Calculated properties

According to HSE06, Si replacing Ge adjacent to Hf replacing Ge in α-quartz germanium dioxide (charge +1, spin 1/2, about C1 symmetry, nucleus: Ge with 4 O at 1.73 to 1.76 Å, 3.48 Å from the atom with the most spin) (remark: HSE06, which gave the structure, may spread the hole too far) has a CQ(⁷³Ge) of -27.4 MHz, an asymmetry of the EFG tensor of 0.22, an integrated spin magnetization in the atom's Voronoi volume of -0.002 electrons, an integrated s spin density inside the atomic PAW sphere of -0.001 electrons, a site-projected net spin of p character (PAW sphere) of -0.002 electrons and a Nd↑ − Nd↓ in the atom's PAW sphere of 0.001 electrons.